r2SCAN meta-GGA gives Ni<sub>47</sub>PdCu<sub>16</sub> (space group No. 139) a cell volume per atom of 10.8 A^3/atom.

r2SCAN meta-GGA gives neutral Va<sub>Al</sub> in brownmillerite-type Ca<sub>2</sub>Al<sub>2</sub>O<sub>5</sub> (Al-rich) a defect formation energy of 10.59 eV.

r2SCAN meta-GGA predicts that HfGeO4 (space group I41/a) has a magnetic moment of 0.00 μB/atom.

r2SCAN meta-GGA gives the (0001) surface of BiRu2O6 (space group P-31m) a r²SCAN adsorption energy of O of 2.106 eV, an OOH adsorption energy (r2SCAN) of 3.72 eV and a r²SCAN adsorption energy difference ΔE_O − ΔE_OOH of -1.61 eV.

r2SCAN, against HSE06's band edges predicts that interstitial Cl in Al2SiTe (space group I-42d) has a depth of the donor charge transition level from the CBM of 0.57 eV, an acceptor CTL w.r.t. VBM of 1.02 eV and a deepest defect transition level, from the nearer of the VBM and CBM of 0.57 eV.

r2SCAN+rVV10 predicts that Ca<sub>4</sub>Ag<sub>3</sub>Zn (001) (space group No. 25) has a surface energy per unit area of 0.65 J/m^2.

RPBE predicts that Ca<sub>2</sub>Ga<sub>3</sub> (331) (space group No. 43) has a RPBE-calculated hydrogen adsorption energy ΔE_H* of -0.56 eV.

r2SCAN+rVV10 gives TlCuHfSe3 (space group Pnma) a bulk modulus B<sub>0</sub> of 43 GPa.